Calculated properties

Within r2SCAN, InGa<sub>5</sub>B<sub>2</sub>Sb<sub>8</sub> [R3m, rhombohedral] (remark: without LO-TO splitting) is found to have a top optical phonon of 548 cm⁻¹.